Simulation summary

We ran a collision-limit estimate on CCSD(T)//PBE0-D3(BJ) on the gas-phase reaction InEt → In + Et (remark: not checked against measurements; spin-orbit coupling is treated only roughly) and found that its log₁₀ of the upper-bound high-pressure-limit rate coefficient in s⁻¹ at 200 °C is -4.6, its log₁₀ of the upper-bound high-pressure-limit rate coefficient in s⁻¹ at 300 °C is -1.0 and its log₁₀ of the upper-bound high-pressure-limit rate coefficient in s⁻¹ at 400 °C is 1.6.